Task: estimate the AM05 result for cubic HfO2 (remark: doubtful).
Answer: electron band mass 0.84 mₑ

Q: What does PBEsol+D3(BJ) give for Cs6OI4 (R-3c)?
A: The electron band mass is 0.35 mₑ.

Task: estimate the PBE result for NaP2BiSe6 (P21) (-0.5% biaxial strain in the (001) plane) (remark: doubtful).
Answer: electron band mass 1.22 mₑ

Q: What does r²SCAN give for Nb2O5 (Pbam) (+1% uniaxial strain along [010]) (remark: doubtful)?
A: The electron band mass is 1.06 mₑ.
As measured, unstrained Nb2O5 (phase not stated) has an electron mass of 3 m_e (density-of-states).

Task: estimate the PBEsol result for delafossite CuGaO2 (R-3m).
Answer: electron band mass 0.47 mₑ

Q: What does PBEsol give for ordered Si2.5Ge0.5N4 (Pm) ([100] axis strained uniaxially by -0.75%)?
A: The electron band mass is 0.47 mₑ.

Task: estimate the PBE result for Al3ScLa2O9 (Cmmm) (same cell size and shape as La2YAl3O9) (remark: doubtful: the result may have an error that comes from the set-up or the analysis).
Answer: electron band mass 0.93 mₑ

Task: estimate the PBE result for Pb7S6Se (C2/m) (+2% [001] uniaxial strain, lateral dimensions fixed) (remark: doubtful).
Answer: electron band mass 0.16 mₑ

Q: What does PBEsol give for ZrMgO3 (Cmcm)?
A: The electron band mass is 0.41 mₑ.

Task: estimate the LAK result for AlLuSc2O6 (P-6m2).
Answer: electron band mass 0.63 mₑ

Task: estimate the r²SCAN result for ordered CaTi0.5Zr0.5O3 (P4/mmm) (P = 8 GPa).
Answer: electron band mass 0.61 mₑ

Q: What does SCAN give for TaK3O8 (I-42m) (+0.8% (001) biaxial strain)?
A: The electron band mass is 1.51 mₑ.